DFT results

r2SCAN+rVV10 run on ZrRu (100)/Cu2MgSiSe4 (010) finished: minimum interfacial distance = 2.68 Å, interface dipole potential step ΔV = -0.398 eV